{"compound": "orthorhombic MoW", "space_group": "No. 65", "system": "(010) plane strained biaxially by -1.5%", "method": "PBE", "volume [Å³/atom]": 15.7}
{"compound": "monoclinic HfN4Ti3", "space_group": "No. 12", "system": "(100) plane strained biaxially by -3%", "method": "GFN1-xTB (tight binding)", "volume [Å³/atom]": 9.0}
{"compound": "hexagonal IMoP", "space_group": "No. 187", "system": "P = 1.5 GPa", "method": "LDA", "volume [Å³/atom]": 19.0}
{"compound": "monoclinic Al2InN6Sc3", "space_group": "No. 5", "system": "-2% [001] uniaxial strain", "method": "PBEsol", "volume [Å³/atom]": 10.4}